| Crystal | Space group | System | Functional | Remark | Result |
|---|---|---|---|---|---|
| Pb2Sn2Se3Te | #38 | - | HISS | - | conduction-band effective mass 0.21 mₑ |
| Cu2Sb2S5 | - | Sn substituting for Sb in a sheet, 1 in 8 | HISS+SOC | doubtful: the cells may differ in a second way, such as a distortion that only some of them made, so their differences needn't come from the stated change | density of electronic states g(E) within roughly 0.4 eV on either side of the Fermi level 0.325 states/eV per atom |
| Pt2Si | P-62m | Ge substituting for Si (site 1 of 2), 5.56% Ge | DFT (PBEsol) | - | unit cell dimension a 6.510 Å; lattice parameter c 3.537 Å; average distance from the impurity site to the 9 nearest atoms 2.558 Å; atomic volume change ΔΩ/Ω0 0.406 % |
| BaYAgSe3 | #63 | - | HSE06 hybrid DFT | - | E_f -1.78 eV atom⁻¹ |